calcium zinc germanide (Ca₃Zn₆Ge₅) in Pmmn, no. 59; r2SCAN; mean atomic volume: 19.3 Å^3/atom
cesium thallium plutonium iodide (CsTl₂PuI₆) in R3, no. 146; r2SCAN+U; minimum Pu–I interatomic distance: 3.12 Å; minimum Tl–I interatomic distance: 3.44 Å; minimum Cs–I interatomic distance: 3.79 Å
Pt2AuB in R-3m; r2SCAN; EFG Vzz (B): 0.57 ×10²¹ V/m²; B quadrupolar asymmetry parameter ηQ: 0.00; magnitude of the B quadrupole coupling constant: 0.562 MHz; highest zero-field quadrupole resonance frequency of the B nuclei: 0.281 MHz
rubidium lead neptunium chloride (RbPbNpCl₆) in P3̄1c, no. 163; r2SCAN+U; number of electrons in occupied 5f states per Np atom: 4.2; DOS-weighted average of E − E_VBM over occupied Np 5f states: -0.27 eV; number of electrons in occupied 3p states per Cl atom: 5.5; DOS-weighted average of E − E_VBM over occupied Cl 3p states: -3.13 eV